| Compound | Symmetry | lab value | Theory | Result |
|---|---|---|---|---|
| SrPrIO6 | P-31c | - | r2SCAN | m_e* 0.72 mₑ |
| strontium titanate | R-3c | SrTiO3 (Pm-3m): density = 5.04 g/cm³ | r2SCAN | density ρ 5.11 g/cc |